Computed values

| Crystal | Space group | System | Method | Tensile surface stress τ averaged over in-plane directions [N/m] |
|---|---|---|---|---|
| UOsB₄(110) surface | Cmmm, no. 65 | 2 B termination above U | r2SCAN | 3.8 |
| Cu₂TiS₃(100) surface | C2/m, no. 12 | Cu termination above S | r2SCAN | -0.4 |
| Zr₂Ni₂GaBi(001) surface | I4̄2d, no. 122 | half a layer of Ni termination above Zr | r2SCAN | 1.5 |
| Li₃Al₂(101̄1) surface | R3̄m, no. 166 | Li termination above Al | r2SCAN | 1.1 |
| LiO₃(110) surface | Imm2, no. 44 | O termination above LiO | r2SCAN | 0.3 |
| A15 Mo₃Al(110) surface | Pm3̄n, no. 223 | half a layer of Al termination above Mo | r2SCAN | 3.4 |
| Y₂Co₃Si₅(121̄) surface | C2/c, no. 15 | Y₂Co₃Si₅ termination above Y₂Co₃Si₅ | r2SCAN | 1.7 |
| Sr₃In₁₁(100) surface | Immm, no. 71 | Sr₃In₁₁ termination above Sr₃In₁₁ | r2SCAN | 1.8 |
| MnP-type PdGe(101) surface | Pnma, no. 62 | Ge termination above Ge and 2 Pd | r2SCAN | 2.3 |
| CaCu₂Sn₂(401̄) surface | C2/m, no. 12 | Cu termination above CaSn₂ | r2SCAN | 0.6 |
| Ba₂LaCu₂TaO₈(102) surface | P4/mmm, no. 123 | half a layer of LaO termination above O | r2SCAN | 1.0 |
| Cd₂Zn₂Te₃Se(301̄) surface | C2, no. 5 | ZnTe termination above Cd₂TeSe | r2SCAN+rVV10 | 0.3 |